Calculated properties

IrRuCu2Al4 in Cmm2 | PET-OMat-S (machine-learned potential) | bulk modulus K: 166 GPa
Ti2RhPtIn2 in P-6m2, no. 187 | SevenNet-l3i5 (machine-learned potential) | bulk modulus K: 140 GPa
YCuS2 in P-42_1m, no. 113 | PET-OMAD-S (machine-learned potential) | bulk modulus K: 82 GPa
Sc3Se2SF3 in R32, no. 155 | PBEsol | bulk modulus K: 114 GPa
ThOHBr in R-3m | HSE06+D3(BJ) | bulk modulus K: 56 GPa
Ta2NbRh9 in P-3m1, no. 164 | PBEsol | bulk modulus K: 290 GPa
Na2In2Se3Te in C2, no. 5 | PBEsol | bulk modulus K: 22 GPa
CaTeF6 in Fm-3m | PBEsol | bulk modulus K: 56 GPa
Zn6SSe2Te3 in P3m1, no. 156 | PBEsol | bulk modulus K: 57 GPa
Ta5Pt in Cmmm | EAM (force field) | bulk modulus K: 189 GPa
CaIr2O6 in P-31m, no. 162 | MACE-MPA-0 (machine-learned potential) | bulk modulus K: 90 GPa
BaCoIrO6 in P312 | LDA | bulk modulus K: 109 GPa
TiV2Ga3 in Cmmm, no. 65 | PET-OMAD-S (machine-learned potential) | bulk modulus K: 139 GPa
NiCuAs2 in P-3m1, no. 164 | HSE06 | bulk modulus K: 113 GPa
BaCaSe2 in P4/mmm | PET-OMAD-S (machine-learned potential) | bulk modulus K: 45 GPa
Ge6MoWCo4 in I4/mmm, no. 139 | PBEsol | bulk modulus K: 194 GPa
GaBNAs in Pmc2_1, no. 26 | PBEsol | bulk modulus K: 141 GPa
Rh2AgCu3 in P4/mmm, no. 123 | HSE06 (remark: doubtful) | bulk modulus K: 143 GPa
TaVWSi6 in Fmm2, no. 42 | PBEsol | bulk modulus K: 202 GPa
Ti2ZnGa5 in Cmmm, no. 65 | r2SCAN | bulk modulus K: 112 GPa
Ca2AuO2Br in R-3m, no. 166 | HSE06 | bulk modulus K: 60 GPa
Mg3HgS4 in P-43m | PBEsol+D4 | bulk modulus K: 61 GPa
NiGaAl in F-43m, no. 216 | SevenNet-0 (machine-learned potential) | bulk modulus K: 115 GPa
Lu2SnSe in R-3m | PET-OMat-S (machine-learned potential) | bulk modulus K: 63 GPa